[HSE06 hybrid DFT] La6AsP3 in No. 8: heat of formation = -1.43 eV per atom
[HSE06 hybrid DFT] Sr3Ca3Ga4As8 in C2: heat of formation = -0.98 eV per atom
[HSE06 hybrid DFT] LaNiAgGa in R3m: heat of formation = -0.38 eV per atom
[rVV10] Hf2S2SeTe in No. 156: heat of formation = -1.34 eV per atom
[SevenNet-0 (machine-learned potential)] In2AgNi3Au2 in No. 21: heat of formation = -0.03 eV per atom
[r2SCAN meta-GGA] antiperovskite AlLu3C: heat of formation = -0.61 eV per atom
[vdW-DF3-opt2] TaW3GeSi7 in No. 99: heat of formation = -0.30 eV per atom
[BLYP] GaPdFeMn in No. 216: heat of formation = -0.10 eV per atom
[GGA-PBEsol] ZnCaAsH in No. 166: heat of formation = -0.69 eV per atom
[r2SCAN meta-GGA] Ca3YLu2Rh6 in Cmmm: heat of formation = -0.69 eV per atom
[GGA-PBEsol] BiVSr3O8 in No. 160: heat of formation = -2.32 eV per atom
[mBEEF] GaNbO4 in F-43m: heat of formation = -2.59 eV per atom
[HSE06 hybrid DFT] AgScTe2 in No. 164 (remark: doubtful: it includes the strain energy of another functional's geometry): heat of formation = -0.98 eV per atom
[PET-OMAD-S (machine-learned potential)] Al3AgTi4 in No. 47: heat of formation = -0.29 eV per atom
[PET-MAD-S 1.6 (machine-learned potential)] Li3SbSe3S in No. 8: heat of formation = -0.92 eV per atom
[GGA-PBEsol] ScZn2 in P-3m1: heat of formation = -0.32 eV per atom